With rev-vdW-DF2//r²SCAN+rVV10, we obtain for the reaction HfCl* + F* + HCl(g) → HfCl2* + HF(g) at a top Hf atom (originally bonded to 6 F) on HfF4(-111) surface (1.78 nm² cell) (remark: not checked against measurements) a reaction energy of the ligand's uptake of 0.23 eV.

With HSE06-D3(BJ)//r²SCAN+rVV10, we obtain for the reaction Al(OiPr)2* + F* + iPrOH(g) → Al(OiPr)3* + HF(g) at the added Al atom (originally bonded to 5 F) on α-AlF3(01-12) plus one AlF3 unit (1.92 nm² cell) (remark: not checked against measurements) a reaction energy of the ligand's uptake of 0.25 eV.